PBEsol ΔSCF on r²SCAN+rVV10 geometries predicts that a C atom (bonded to H and 2 N) of intact adsorbed imidazole on amorphous SiO$_2$ with 4.1 F atoms/nm² (surface concentration Γ = 0.69 nm⁻²) (remark: not checked against measurements; one small patch, and a learned potential made the glass; the surface is metastable, as it has a lower form) has a core-level C 1s binding-energy shift (relative to C bonded to H and 2 N in gaseous imidazole) of 1.31 eV.